Computed values

HfZr3O8 (Pm)
functional: r2SCAN
average distance from Hf to its 9 nearest neighbors: 2.271 Å
average distance from Zr to its 9 nearest neighbors: 2.277 Å